Simulation summary

| crystal | symmetry | system | theory | remark | γ_surf [J/m^2] |
|---|---|---|---|---|---|
| B2CdIr5MgNi | Cmmm | (110) slab | r2SCAN meta-GGA | - | 2.15 |
| Fe3Si2Y | P6/mmm | (21-30) slab | r2SCAN meta-GGA | - | 2.15 |
| BaGe2O12Sr3Ti2 | P4/mmm | (201) slab | r2SCAN meta-GGA | may be polar | 1.32 |
| LuMoS24Sc22Se24 | P1 | (010) slab | r2SCAN meta-GGA | - | 0.35 |
| Ni3Zn | Pm-3m | (111) slab | r2SCAN meta-GGA | - | 1.84 |
| Ga7InMg4Te16 | P-4 | (001) slab | r2SCAN meta-GGA | may be polar | 0.55 |
| HfZr2CN2 | Immm | (130) surface | r2SCAN meta-GGA | - | 1.70 |
| Cs2Cu2ThS4 | C2/m | (001) surface | r2SCAN meta-GGA | - | 0.24 |
| Co2FeTi | P4/mmm | (111) slab | r2SCAN meta-GGA | - | 2.31 |
| Tl3BiSe3 | R3m | (11-20) surface | r2SCAN meta-GGA | - | 0.22 |
| InMg7MoSb16Sn7 | P1 | (10-1) slab | r²SCAN+rVV10 | perhaps lowered by a distortion | 0.62 |
| BaGa12O19 | P63mc | (0001) slab | r2SCAN meta-GGA | may be polar | 1.24 |